At the PET-OMat-S (machine-learned potential) level, BiCuHf2N4 (Cmcm) shows a formation energy from the elements of -0.7 eV/atom.
According to r²SCAN, Ti3Co2Ni (C2/c) (-2.25% axial strain in the [001] direction) has a cell volume per atom of 13 A^3/atom.
According to HSE06+D3(BJ), C16H4Cl4N4 (P-1) (+1% biaxial strain in the (010) plane, other dimensions held) (remark: doubtful) has a hole effective mass (harmonic mean over directions) of 1.326 mₑ.
According to r²SCAN, ZrTi2N3 (I4/mmm) has an electronic DOS in a window of about ±0.2 eV centered on the Fermi energy of 0.380 states/eV per atom.